Computed values

amorphous phosphosilicate with a 1:8 phosphorus-to-silicon atom ratio (represented by Si32P4O74), one Kr atom, at one cell's bottleneck, centred 2.84 Å from the nearest atom of the undisturbed glass, closest contact Kr to O 3.00 Å by transition-state theory on r²SCAN+rVV10 (remark: not checked against measurements; the glass is a bond-switching model; bonds of the glass change; the gas only turns or shifts at the saddle; counted from a lower form of the glass; uncertain by an order of magnitude or more; a real film may be far more permeable) -> log10 of the permeability in mol/(m s Pa) (that cell's, dilute gas, 25 °C) -38.9, log10 of the permeability in mol/(m s Pa) (that cell's, dilute gas, 200 °C) -29.8, log10 of the permeability in mol/(m s Pa) (that cell's, dilute gas, 400 °C) -25.1, log10 of the permeability in mol/(m s Pa) (that cell's, dilute gas, 900 °C) -20.4
hydrogenated amorphous silicon carbonitride (SiCN:H) with 39% H (modelled as Si36N22C28H54), one NO molecule, at one cell's bottleneck, centred 1.97 Å from the nearest atom of the undisturbed glass, closest contact N to H 2.09 Å by transition-state theory on r²SCAN+rVV10 (remark: not checked against measurements; the glass is a bond-switching model; the search can miss sites where the gas takes an electron or reacts; uncertain by an order of magnitude or more; a real film may be far more permeable) -> log10 of the permeability in mol/(m s Pa) (that cell's, dilute gas, 25 °C) -18.3, log10 of the permeability in mol/(m s Pa) (that cell's, dilute gas, 200 °C) -17.2, log10 of the permeability in mol/(m s Pa) (that cell's, dilute gas, 400 °C) -16.5
amorphous SiO2 structure of typical density obtained via bond-switching moves, one CO2 molecule, at one cell's bottleneck, in a ring of 8 Si and 8 O atoms, centred 2.42 Å from the nearest atom of the undisturbed glass, closest contact O to O 2.63 Å by transition-state theory on r²SCAN+rVV10 (remark: not checked against measurements; the glass is a bond-switching model; may hold only below about 10^4 Pa; uncertain by an order of magnitude or more; a real film may be far more permeable) -> log10 of the permeability in mol/(m s Pa) (that cell's, dilute gas, 25 °C) -17.4
amorphous SiBCN with 8 at.% H (Si28B24N54C8H10 model), one CH4 molecule, at one cell's bottleneck, in a ring of 5 Si, 3 B, 2 C and 6 N atoms, centred 1.58 Å from the nearest atom of the undisturbed glass, closest contact H to B 1.81 Å by transition-state theory on r²SCAN+rVV10 (remark: not checked against measurements; the glass is a bond-switching model; for the intact gas, which may also react with the glass; uncertain by an order of magnitude or more; a real film may be far more permeable) -> log10 of the permeability in mol/(m s Pa) (that cell's, dilute gas, 200 °C) -34.4, log10 of the permeability in mol/(m s Pa) (that cell's, dilute gas, 400 °C) -28.7
amorphous SiO2 with one OH group per six Si atoms (Si36O75H6 model), one CH4 molecule by transition-state theory on r²SCAN on r²SCAN+rVV10 geometries (remark: not checked against measurements; the glass is a bond-switching model; uncertain by an order of magnitude or more; a real film may be far more permeable; in some cells counted from a lower form of the glass, or a lower path may be missing) -> log10 of the permeability in mol/(m s Pa) (dilute gas, 25 °C, median over 5 cells) -35.5, log10 of the permeability in mol/(m s Pa) (dilute gas, 200 °C, median over 5 cells) -27.8, log10 of the permeability in mol/(m s Pa) (dilute gas, 400 °C, median over 5 cells) -23.8
amorphous Si:H at 10 at.% H concentration (cell composition H12Si108), one N2 molecule, at one cell's bottleneck, in a ring of 16 Si atoms, centred 1.34 Å from the nearest atom of the undisturbed glass, closest contact N to H 2.07 Å by transition-state theory on r²SCAN+rVV10 (remark: not checked against measurements; a learned potential made the glass; for the intact gas, which may also react with the glass; uncertain by an order of magnitude or more; a real film may be far more permeable) -> log10 of the permeability in mol/(m s Pa) (that cell's, dilute gas, 25 °C) -45.3, log10 of the permeability in mol/(m s Pa) (that cell's, dilute gas, 200 °C) -34.1, log10 of the permeability in mol/(m s Pa) (that cell's, dilute gas, 400 °C) -28.4
hydrogen-free a-SiOC containing 9 at.% carbon (Si42C10O64 cell), one CH4 molecule by transition-state theory on rev-vdW-DF2 on r²SCAN+rVV10 geometries (remark: not checked against measurements; the glass is a bond-switching model; uncertain by an order of magnitude or more; a real film may be far more permeable) -> log10 of the permeability in mol/(m s Pa) (dilute gas, 200 °C, median over 5 cells) -31.1, log10 of the permeability in mol/(m s Pa) (dilute gas, 400 °C, median over 5 cells) -26.4, log10 of the permeability in mol/(m s Pa) (dilute gas, 900 °C, median over 5 cells) -21.5
a-Ta2O5, one He atom by transition-state theory on rev-vdW-DF2 on r²SCAN+rVV10 geometries (remark: not checked against measurements; a learned potential made the glass; uncertain by an order of magnitude or more; a real film may be far more permeable; in some cells the barrier is only a lower bound for its path) -> log10 of the permeability in mol/(m s Pa) (dilute gas, 25 °C, median over 5 cells) -29.2, log10 of the permeability in mol/(m s Pa) (dilute gas, 200 °C, median over 5 cells) -23.3, log10 of the permeability in mol/(m s Pa) (dilute gas, 400 °C, median over 5 cells) -20.4
amorphous carbon hydrogenated to 36 at.% H (model composition C96H54), one H2O molecule, at one cell's bottleneck, in a ring of 17 C atoms, centred 1.56 Å from the nearest atom of the undisturbed glass, closest contact O to H 1.92 Å by transition-state theory on r²SCAN+rVV10 (remark: not checked against measurements; the glass is a bond-switching model; for the intact gas, which may also react with the glass; uncertain by an order of magnitude or more; a real film may be far more permeable) -> log10 of the permeability in mol/(m s Pa) (that cell's, dilute gas, 200 °C) -27.5, log10 of the permeability in mol/(m s Pa) (that cell's, dilute gas, 400 °C) -23.9
amorphous Si40O70 (SiOₓ, x = 1.75), one Ar atom, at one cell's bottleneck, in a ring of 7 Si and 6 O atoms, centred 2.44 Å from the nearest atom of the undisturbed glass, closest contact Ar to O 2.71 Å by transition-state theory on r²SCAN+rVV10 (remark: not checked against measurements; the glass is a bond-switching model; uncertain by an order of magnitude or more; a real film may be far more permeable) -> log10 of the permeability in mol/(m s Pa) (that cell's, dilute gas, 200 °C) -21.1, log10 of the permeability in mol/(m s Pa) (that cell's, dilute gas, 400 °C) -19.0, log10 of the permeability in mol/(m s Pa) (that cell's, dilute gas, 900 °C) -16.9
organosilicate glass (SiCOH) with CH3/Si = 1 (Si22C22O33H66 model), one triplet O2 molecule, at one cell's bottleneck, centred 1.68 Å from the nearest atom of the undisturbed glass, closest contact O to H 2.18 Å by transition-state theory on r²SCAN+rVV10 (remark: not checked against measurements; the glass is a bond-switching model; the search can miss sites where the gas takes an electron or reacts; what the saddle joins is unconfirmed; the barrier is only a lower bound for its path; a lower path may be missing; the top is approximate, as no saddle converged; uncertain by an order of magnitude or more; a real film may be far more permeable) -> log10 of the permeability in mol/(m s Pa) (that cell's, dilute gas, 25 °C) -20.7, log10 of the permeability in mol/(m s Pa) (that cell's, dilute gas, 200 °C) -18.5, log10 of the permeability in mol/(m s Pa) (that cell's, dilute gas, 400 °C) -17.3
amorphous HfSiO4, one H2O molecule, at one cell's bottleneck, in a ring of 2 Hf, 5 Si and 7 O atoms, centred 1.46 Å from the nearest atom of the undisturbed glass, closest contact H to O 1.60 Å by transition-state theory on r²SCAN+rVV10 (remark: not checked against measurements; a learned potential made the glass; may hold only below about 10^-9 Pa; for the intact gas, which may also react with the glass; a lower path may be missing; uncertain by an order of magnitude or more; a real film may be far more permeable) -> log10 of the permeability in mol/(m s Pa) (that cell's, dilute gas, 25 °C) -28.7
amorphous SiOCN with 11 at.% H (Si40O40N18C10H14 model), one NO molecule, at one cell's bottleneck, in a ring of 10 Si, 2 C, 2 N and 6 O atoms, centred 2.16 Å from the nearest atom of the undisturbed glass, closest contact N to O 2.30 Å by transition-state theory on r²SCAN+rVV10 (remark: not checked against measurements; the glass is a bond-switching model; the search can miss sites where the gas takes an electron or reacts; may hold only below about 10^5 Pa; uncertain by an order of magnitude or more; a real film may be far more permeable) -> log10 of the permeability in mol/(m s Pa) (that cell's, dilute gas, 25 °C) -22.6
organosilicate glass (SiCOH) with CH2 as a quarter of its bridges (modelled as Si32C16O48H32), one Ne atom by transition-state theory on r²SCAN on r²SCAN+rVV10 geometries (remark: not checked against measurements; the glass is a bond-switching model; uncertain by an order of magnitude or more; a real film may be far more permeable) -> log10 of the permeability in mol/(m s Pa) (dilute gas, 25 °C, median over 5 cells) -18.1, log10 of the permeability in mol/(m s Pa) (dilute gas, 200 °C, median over 5 cells) -16.3, log10 of the permeability in mol/(m s Pa) (dilute gas, 400 °C, median over 5 cells) -15.4
amorphous carbon-doped silicon oxide (SiCOH) with a methyl/Si molar ratio of one third (represented by Si30C10O55H30), one H2 molecule, at one cell's bottleneck, in a ring of 11 Si and 11 O atoms, centred 1.76 Å from the nearest atom of the undisturbed glass, closest contact H to H 2.01 Å by transition-state theory on r²SCAN+rVV10 (remark: not checked against measurements; the glass is a bond-switching model; uncertain by an order of magnitude or more; a real film may be far more permeable) -> log10 of the permeability in mol/(m s Pa) (that cell's, dilute gas, 25 °C) -19.3, log10 of the permeability in mol/(m s Pa) (that cell's, dilute gas, 200 °C) -16.8, log10 of the permeability in mol/(m s Pa) (that cell's, dilute gas, 400 °C) -15.5
a-Si2N2O, one Kr atom, at one cell's bottleneck, in a ring of 6 Si, 3 N and 3 O atoms, centred 1.46 Å from the nearest atom of the undisturbed glass, closest contact Kr to Si 2.24 Å by transition-state theory on r²SCAN+rVV10 (remark: not checked against measurements; a learned potential made the glass; bonds of the glass change; uncertain by an order of magnitude or more; a real film may be far more permeable) -> log10 of the permeability in mol/(m s Pa) (that cell's, dilute gas, 25 °C) -142.4, log10 of the permeability in mol/(m s Pa) (that cell's, dilute gas, 200 °C) -95.2, log10 of the permeability in mol/(m s Pa) (that cell's, dilute gas, 400 °C) -71.3, log10 of the permeability in mol/(m s Pa) (that cell's, dilute gas, 900 °C) -47.1
amorphous Si44O66 (SiOₓ, x = 1.5), one H2O molecule by transition-state theory on rev-vdW-DF2 on r²SCAN+rVV10 geometries (remark: not checked against measurements; the glass is a bond-switching model; uncertain by an order of magnitude or more; a real film may be far more permeable) -> log10 of the permeability in mol/(m s Pa) (dilute gas, 200 °C, median over 5 cells) -20.6, log10 of the permeability in mol/(m s Pa) (dilute gas, 400 °C, median over 5 cells) -19.1, log10 of the permeability in mol/(m s Pa) (dilute gas, 900 °C, median over 5 cells) -17.4
amorphous GeS2, one Ar atom, at one cell's bottleneck, centred 2.17 Å from the nearest atom of the undisturbed glass, closest contact Ar to S 3.23 Å by transition-state theory on r²SCAN+rVV10 (remark: not checked against measurements; a learned potential made the glass; the top is approximate, as no saddle converged; uncertain by an order of magnitude or more; a real film may be far more permeable) -> log10 of the permeability in mol/(m s Pa) (that cell's, dilute gas, 25 °C) -23.6, log10 of the permeability in mol/(m s Pa) (that cell's, dilute gas, 200 °C) -20.0, log10 of the permeability in mol/(m s Pa) (that cell's, dilute gas, 400 °C) -18.1
BPSG with an atomic ratio B:P:Si = 3:2:14 (modeled as Si28B6P4O75), one H2 molecule by transition-state theory on rev-vdW-DF2 on r²SCAN+rVV10 geometries (remark: not checked against measurements; the glass is a bond-switching model; uncertain by an order of magnitude or more; a real film may be far more permeable; in some cells one of the path's saddles is unconfirmed, so the barrier may be too low) -> log10 of the permeability in mol/(m s Pa) (dilute gas, 25 °C, median over 5 cells) -19.4, log10 of the permeability in mol/(m s Pa) (dilute gas, 200 °C, median over 5 cells) -16.9, log10 of the permeability in mol/(m s Pa) (dilute gas, 400 °C, median over 5 cells) -15.6, log10 of the permeability in mol/(m s Pa) (dilute gas, 900 °C, median over 5 cells) -14.2
hydrogenated silicon nitride glass (SiN:H, H atomic fraction 20%) represented by Si44N62H26, one Ne atom by transition-state theory on PBE0-D3(BJ) on r²SCAN+rVV10 geometries (remark: not checked against measurements; the glass is a bond-switching model; uncertain by an order of magnitude or more; a real film may be far more permeable; in some cells the barrier is only a lower bound for its path, or the top is approximate, as no saddle converged) -> log10 of the permeability in mol/(m s Pa) (dilute gas, 25 °C, median over 5 cells) -35.4, log10 of the permeability in mol/(m s Pa) (dilute gas, 200 °C, median over 5 cells) -27.5, log10 of the permeability in mol/(m s Pa) (dilute gas, 400 °C, median over 5 cells) -23.5
hydrogenated amorphous silicon carbonitride (SiCN:H) with 21% H (modelled as Si46N32C26H28), one H2O molecule, at one cell's bottleneck, in a ring of 9 Si, 4 C and 5 N atoms, centred 1.68 Å from the nearest atom of the undisturbed glass, closest contact H to N 1.52 Å by transition-state theory on r²SCAN+rVV10 (remark: not checked against measurements; the glass is a bond-switching model; may hold only below about 10^1 Pa; for the intact gas, which may also react with the glass; uncertain by an order of magnitude or more; a real film may be far more permeable) -> log10 of the permeability in mol/(m s Pa) (that cell's, dilute gas, 25 °C) -27.1
a-Al2SiO5, one He atom, at one cell's bottleneck, in a ring of 3 Al, 2 Si and 5 O atoms, centred 1.78 Å from the nearest atom of the undisturbed glass, closest contact He to O 2.06 Å by transition-state theory on r²SCAN+rVV10 (remark: not checked against measurements; a learned potential made the glass; uncertain by an order of magnitude or more; a real film may be far more permeable) -> log10 of the permeability in mol/(m s Pa) (that cell's, dilute gas, 25 °C) -32.3, log10 of the permeability in mol/(m s Pa) (that cell's, dilute gas, 200 °C) -25.3, log10 of the permeability in mol/(m s Pa) (that cell's, dilute gas, 400 °C) -21.8, log10 of the permeability in mol/(m s Pa) (that cell's, dilute gas, 900 °C) -18.2
a-HfO2, one Ne atom by transition-state theory on r²SCAN on r²SCAN+rVV10 geometries (remark: not checked against measurements; a learned potential made the glass; uncertain by an order of magnitude or more; a real film may be far more permeable; in some cells the gas only turns or shifts at the saddle, or a lower path may be missing) -> log10 of the permeability in mol/(m s Pa) (dilute gas, 25 °C, median over 5 cells) -66.3, log10 of the permeability in mol/(m s Pa) (dilute gas, 200 °C, median over 5 cells) -47.0, log10 of the permeability in mol/(m s Pa) (dilute gas, 400 °C, median over 5 cells) -37.1
porous carbon-doped oxide (SiCOH) with a methyl-to-silicon ratio of 2:3 (Si27C18O45H54 supercell), one HCl molecule by transition-state theory on rev-vdW-DF2 on r²SCAN+rVV10 geometries (remark: not checked against measurements; the glass is a bond-switching model; may hold only below about 10^5 Pa; uncertain by an order of magnitude or more; a real film may be far more permeable; in some cells a lower path may be missing, or the top is approximate, as no saddle converged, or the gas only turns or shifts at the saddle) -> log10 of the permeability in mol/(m s Pa) (dilute gas, 25 °C, median over 5 cells) -10.1